| Compound | System | Functional | Remark | Result |
|---|---|---|---|---|
| glassy Zn₂SiO₄ | reaction Si-O + H2 → Si-H + H-O of one molecule with one Si-O bond, at a 1.61 Å scissile bond chosen as representative, where the attacked silicon has 4 O ligands and the leaving oxygen binds 1 Si and 2 Zn at 118° and 148° to the bond | PBE0-D3(BJ) on r²SCAN+rVV10 geometries | a learned potential made the glass | computed gap of the cell at Γ (before the molecule comes) 4.85 eV; computed gap of the cell at Γ (with the molecule beside it, before it reacts) 4.89 eV |
| glassy InGaZnO₄ | reaction Zn-O + HBr → Zn-Br + H-O of one molecule with one Zn-O bond, at one 2.05 Å bond chosen for a low-lying TS, where the attacked Zn has 4 O neighbors and the leaving O has 2 Ga and 2 Zn, at 99°, 113° and 126° to the bond | PBE0-D3(BJ) on r²SCAN+rVV10 geometries | a learned potential made the glass | computed gap of the cell at Γ (before the molecule comes) 3.34 eV |
| borophosphosilicate glass (Si₂₈B₆P₄O₇₅, B:P:Si = 3:2:14) | reaction Si-O + H2S → Si-SH + H-O of one molecule with one Si-O bond, for one 1.62 Å Si–O bond chosen for its low-energy transition state, attacked Si coordinated by 4 O, leaving O by 2 Si, Si–O–Si angle 144° | PBE0-D3(BJ) on r²SCAN+rVV10 geometries | the glass is a bond-switching model | computed gap of the cell at Γ (before the molecule comes) 7.81 eV; computed gap of the cell at Γ (with the molecule beside it, before it reacts) 5.97 eV; computed gap of the cell at Γ (at the transition state) 7.47 eV; computed gap of the cell at Γ (in the product) 6.60 eV |
| glassy GeSe₂ | reaction Ge-Se + HCl → Ge-Cl + H-Se of one molecule with one Ge-Se bond, attack on Ge bonded to 4 Se, cleaving one typical 2.38 Å bond to Se that bridges 2 Ge at 80° | PBE0-D3(BJ) on r²SCAN+rVV10 geometries | a learned potential made the glass | computed gap of the cell at Γ (before the molecule comes) 2.39 eV; computed gap of the cell at Γ (with the molecule beside it, before it reacts) 2.39 eV; computed gap of the cell at Γ (in the product) 2.39 eV |
| amorphous SiC:H with a hydrogen content of 42 at.% (simulation cell Si₄₀C₄₄H₆₀) | reaction Si-Si + H2S → Si-SH + H-Si of one molecule with one Si-Si bond, local geometry of one site picked for a low-lying saddle point: 2.4 Å bond from the attacked Si (bound to 3 C, 1 Si) to the leaving Si (bound to 3 C, 1 Si, angles to the bond 96°, 101° and 118°) | PBE0-D3(BJ) on r²SCAN+rVV10 geometries | the glass is a bond-switching model | computed gap of the cell at Γ (before the molecule comes) 4.32 eV; computed gap of the cell at Γ (with the molecule beside it, before it reacts) 4.32 eV; computed gap of the cell at Γ (at the transition state) 4.27 eV; computed gap of the cell at Γ (in the product) 4.31 eV |
| amorphous SiOCN (hydrogen content 11 at.%, cell composition Si₄₀O₄₀N₁₈C₁₀H₁₄) | reaction Si-C + H2S → Si-SH + H-C of one molecule with one Si-C bond, local environment of one typical 1.88 Å bond: 2 O, 1 N and 1 C around the attacked Si, 2 H and 2 Si around the departing C, with angles of 106°, 106° and 129° to the bond at the latter | PBE0-D3(BJ) on r²SCAN+rVV10 geometries | the glass is a bond-switching model | computed gap of the cell at Γ (before the molecule comes) 6.04 eV; computed gap of the cell at Γ (with the molecule beside it, before it reacts) 5.73 eV; computed gap of the cell at Γ (at the transition state) 5.21 eV; computed gap of the cell at Γ (in the product) 5.88 eV |